{"compound": "Lu3TaO7", "space_group": "C2221", "method": "DFT-r2SCAN", "mass density [g cm⁻³]": 9.68, "E_compound − E_competing phases [meV atom⁻¹]": 14, "energy of cohesion [eV/atom]": 7.37}
{"compound": "Li4Cd2Sn2SeS7", "space_group": "P1, No. 1", "method": "r2SCAN+rVV10", "mass density [g cm⁻³]": 3.51, "E_compound − E_competing phases [meV atom⁻¹]": 39, "energy of cohesion [eV/atom]": 3.48}
{"compound": "PrNdF6", "space_group": "C2, No. 5", "method": "DFT-r2SCAN", "mass density [g cm⁻³]": 6.37, "E_compound − E_competing phases [meV atom⁻¹]": 1}
{"compound": "MnTi2O6", "space_group": "Cmmm, No. 65", "method": "DFT-r2SCAN", "mass density [g cm⁻³]": 4.54, "E_compound − E_competing phases [meV atom⁻¹]": 25, "energy of cohesion [eV/atom]": 6.16}
{"compound": "ZnBe3Te4", "space_group": "P3m1", "method": "r2SCAN+rVV10", "mass density [g cm⁻³]": 5.25, "E_compound − E_competing phases [meV atom⁻¹]": 29, "energy of cohesion [eV/atom]": 3.37}
{"compound": "MgCdTe2", "space_group": "I-42d, No. 122", "method": "DFT-r2SCAN", "mass density [g cm⁻³]": 4.72, "energy of cohesion [eV/atom]": 2.64}
{"compound": "KNdS2", "space_group": "R-3m, No. 166", "method": "r2SCAN+rVV10", "mass density [g cm⁻³]": 3.74, "E_compound − E_competing phases [meV atom⁻¹]": -163}
{"compound": "Mg2ZnN2", "space_group": "Ibca, No. 73", "method": "DFT-r2SCAN", "mass density [g cm⁻³]": 3.97, "E_compound − E_competing phases [meV atom⁻¹]": 19, "energy of cohesion [eV/atom]": 3.55}